Computed values

w-InN, F on the N site; HSE06; closest fluorine–indium distance, charge state +2 2.41 Å; off-centre displacement of the F atom at charge +2 0.01 Å
ordered InAs₀.₂₅P₀.₇₅ (P4̄3m, no. 215), F on the P site, chemically ordered alloy; HSE06; closest fluorine–indium distance, charge state +2 2.25 Å; off-centre displacement of the F atom at charge +2 0.70 Å; closest fluorine–indium distance, charge state 0 2.21 Å; off-centre displacement of the F atom at charge 0 1.15 Å
gamma-InSe (R3m), F on Se's site, on the 3a site with 3 In neighbours at a mean 2.65 Å; r2SCAN+rVV10; closest fluorine–indium distance, charge state -1 2.11 Å; off-centre displacement of the F atom at charge -1 0.91 Å
zinc-blende InP (F-43m), F on P's site; HSE06; closest fluorine–indium distance, charge state +2 2.27 Å; off-centre displacement of the F atom at charge +2 0.63 Å; closest fluorine–indium distance, charge state 0 2.23 Å; off-centre displacement of the F atom at charge 0 1.08 Å